First-principles data

loss of one H from adsorbed AlH3(N(CH3)3) to adsorbed AlH2(N(CH3)3) plus adsorbed H on the Mo(110) surface precovered with 10.7 F per nm², 1.12 nm² cell; rev-vdW-DF2 (remark: the layer has a lower arrangement that the search missed; the layer rearranges into a higher form than its reference, and a lower one may exist); Al-H bond length in the transition state (breaking bond) 2.35 Å; magnitude of the TS imaginary frequency with the slab atoms held fixed 285 cm-1; net Bader charge on the adsorbate in the activated complex 0.30 e; ZPE correction to Ea,fwd -0.05 eV
AlHF2* → AlF2* + H* on the Al-terminated NiAl(100) surface; rev-vdW-DF2; Al-H bond length in the transition state (breaking bond) 3.37 Å; magnitude of the TS imaginary frequency with the slab atoms held fixed 26 cm-1; net Bader charge on the adsorbate in the activated complex -1.51 e; ZPE correction to Ea,fwd -0.02 eV